Q: What does r2SCAN+SOC give for ThBi (Pm-3m)?
A: The bulk modulus is 77 GPa.

Task: estimate the GGA-PBEsol result for rhombohedral Sr₃Ta₂O₈ (R-3m, rhombohedral) (uniaxial [1-100] strain of +2%) (remark: doubtful: the cells may differ in a second way, such as a distortion that only some of them made, so their differences needn't come from the stated change).
Answer: theoretical minimum direct band gap 4.226 eV

Q: What does LDA+U give for rhombohedral C₄Cl₃CoO₄Pb (R3, rhombohedral)?
A: The electron effective mass m* is 3.13 mₑ.

Task: estimate the r²SCAN result for orthorhombic BaPbTi₂O₆ (Pmm2, orthorhombic).
Answer: mean atomic volume 13 Å³ per atom